the reaction RhCp(CO)2* → Rh(CO)2* + (Cp)* on Rh(111) precovered with 5.1 H per nm², 1.57 nm² cell | RPBE//rev-vdW-DF2 (remark: only an estimate, as no saddle converged; DFT didn't follow the whole path; the clean surface's value is doubtful; it binds differently on the clean surface) | TS energy shift, covered minus clean surface, gas-referenced: 0.47 eV
reaction Ru(PhEt)(chd)* + O* → Ru(cyclo[C(CHCH3)CHCHCHCHCH])(chd)* + OH* on Ru(0001) precovered with 5.0 O per nm², 1.59 nm² cell, PhEt: ethylbenzene, chd: 1,3-cyclohexadiene | optB88-vdW//rev-vdW-DF2 (remark: the same calculation in rev-vdW-DF2 missed its lab check on clean surfaces' barriers; the clean surface's cell may differ in width) | TS energy shift, covered minus clean surface, gas-referenced: 0.68 eV
the reaction SiH3CH3* → CH3* + SiH3* on Si-terminated IrSi(011) (axes b < a < c) precovered with 3.2 (Cp) per nm², 1.57 nm² cell | r²SCAN+rVV10//rev-vdW-DF2 (remark: the same calculation in rev-vdW-DF2 missed its lab check on clean surfaces' barriers; only an estimate, as no saddle converged; the clean surface's cell may differ in width; it binds differently on the clean surface) | TS energy shift, covered minus clean surface, gas-referenced: 0.44 eV
the reaction MoF6* → MoF5* + F* on Si-terminated tetragonal MoSi2(112) precovered with 7.3 H per nm², 1.24 nm² cell | optB88-vdW//rev-vdW-DF2 (remark: the same calculation in rev-vdW-DF2 missed its lab check on clean surfaces' barriers; the surface itself rearranges; the layer rearranges into a higher form than its reference, and a lower one may exist; the saddle is mainly another motion than the bond's breaking; the clean surface's value is doubtful) | TS energy shift, covered minus clean surface, gas-referenced: 0.50 eV
the reaction Mo((CH3)3CN)2(N(CH3)2)2* → Mo((CH3)3CN)2(N(CH3)2)* + N(CH3)2* on Mo(110) precovered with 3.4 N(CH3)2 per nm², 1.75 nm² cell | r²SCAN+rVV10//rev-vdW-DF2 (remark: the same calculation in rev-vdW-DF2 missed its lab check on clean surfaces' barriers; it binds differently on the clean surface) | TS energy shift, covered minus clean surface, gas-referenced: 4.13 eV
the reaction Ir(EtCp)(cod)* → Ir(cyclo[CCH2CH2CHCHCH2CH2CH])(EtCp)* + H* on Ir(111) precovered with 5.6 NH per nm², 1.61 nm² cell, cod: 1,5-cyclooctadiene | optB88-vdW//rev-vdW-DF2 (remark: the same calculation in rev-vdW-DF2 missed its lab check on clean surfaces' barriers; the layer has a lower arrangement that the search missed; the layer rearranges into a higher form than its reference, and a lower one may exist; the search may have missed a lower arrangement of the layer; it binds differently on the clean surface) | TS energy shift, covered minus clean surface, gas-referenced: 0.93 eV
reaction Ni(CO)4* → Ni(CO)3* + CO* on Al/Ni-terminated NiAl(110) precovered with 3.2 CH3 per nm², cell cross-section 0.94 nm^2 | RPBE//rev-vdW-DF2 (remark: it binds differently on the clean surface) | TS energy shift, covered minus clean surface, gas-referenced: -1.09 eV
reaction H2* → 2 H* on Al-terminated θ-CuAl2(001) precovered with 2.7 (Cp) per nm², cell cross-section 1.83 nm^2 | optB88-vdW//rev-vdW-DF2 (remark: the same calculation in rev-vdW-DF2 missed its lab check on clean surfaces' barriers; the clean surface's cell may differ in width) | TS energy shift, covered minus clean surface, gas-referenced: 0.38 eV